Calculated properties

[HSE06 hybrid DFT] tetragonal Al4 As2 N1 P1 (No. 82): lowest optical phonon at the zone centre (negative if imaginary) = 129.8 cm⁻¹
[DFT (PBEsol)] SrZnGa4 (P6/mmm): lowest optical phonon at the zone centre (negative if imaginary) = 52.08 cm⁻¹
[DFT (PBEsol)] tetragonal As1 Te1 Y1 (No. 129), pressure: 3 GPa: lowest optical phonon at the zone centre (negative if imaginary) = 50.95 cm⁻¹
[r2SCAN meta-GGA] hexagonal Cs1 S4 Tl1 Y2 (No. 187): lowest optical phonon at the zone centre (negative if imaginary) = 37.68 cm⁻¹
[rVV10] In3AlS6 (Cm), +3.6% shear strain between [100] and [010] (remark: doubtful: the cells may differ in a second way, such as a distortion that only some of them made, so their differences needn't come from the stated change): lowest optical phonon at the zone centre (negative if imaginary) = 19.19 cm⁻¹
[r2SCAN meta-GGA] tetragonal Hf1 Te1 (No. 109): lowest optical phonon at the zone centre (negative if imaginary) = 92.83 cm⁻¹
[r2SCAN meta-GGA] hexagonal Ag1 F2 K1 (No. 194), +3% biaxial strain in (11-20), no Poisson relaxation: lowest optical phonon at the zone centre (negative if imaginary) = -27.18 cm⁻¹, mean electronic relative permittivity = 2.499, long-wavelength refractive index (mean over directions) = 1.581
[vdW-DF-C09] tetragonal Hg4 S3 Se1 (No. 139): lowest optical phonon at the zone centre (negative if imaginary) = 29.58 cm⁻¹
[HSE06 hybrid DFT] β-tungsten monoboride, [010] axis strained uniaxially by +1.2%: lowest optical phonon at the zone centre (negative if imaginary) = 150.5 cm⁻¹
[DFT (PBEsol)] monoclinic Ge2 Pb1 Si5 (No. 8): lowest optical phonon at the zone centre (negative if imaginary) = 42.03 cm⁻¹
[r²SCAN+D3(BJ)] trigonal Ge1 S2 Se4 Sn2 (No. 156): lowest optical phonon at the zone centre (negative if imaginary) = 19.27 cm⁻¹
[r2SCAN meta-GGA] rhombohedral Al3 O6 Y1 (No. 146), [0001] axis strained by +2.25%, remaining dimensions unchanged: lowest optical phonon at the zone centre (negative if imaginary) = 167.1 cm⁻¹, mean electronic relative permittivity = 3.474, long-wavelength refractive index (mean over directions) = 1.864, birefringence (extraordinary less ordinary index) = -0.029
[DFT (PBEsol)] D019 Ni3Sn, -0.8% biaxial strain parallel to (0001): lowest optical phonon at the zone centre (negative if imaginary) = 107.2 cm⁻¹
[MACE-MPA-0 (machine-learned potential)] orthorhombic Ba1 Cu3 O5 Sr1 (No. 38), -3% biaxial strain parallel to (001): lowest optical phonon at the zone centre (negative if imaginary) = 37.52 cm⁻¹
[GFN1-xTB (tight binding)] rhombohedral Pb2 Se1 Te1 (No. 166), -1.5% biaxial strain parallel to (0001): lowest optical phonon at the zone centre (negative if imaginary) = -51.55 cm⁻¹
[DFT (PBEsol)] hexagonal Au1 Si1 Y1 (No. 189): lowest optical phonon at the zone centre (negative if imaginary) = 58.51 cm⁻¹